compound  symmetry  system  method  result
VCo3  Pm-3m  Pd substituting for V, 1 in 8  MS-PBEl  D(E) averaged from about 0.4 eV below to about 0.4 eV above EF 0.927 states/eV per atom
LiAlPb2O6  R3, #146  neutral Pb vacancy defect (site 1 of 2), 40-atom simulation cell  HSE06  computed largest eigenvalue gap in the neighborhood of the Fermi level 1.475 eV; computed E_gap (HOMO-LUMO) 0.000 eV; total spin moment ms of the cell 4 μB; highest spin moment of any atom 0.666 μB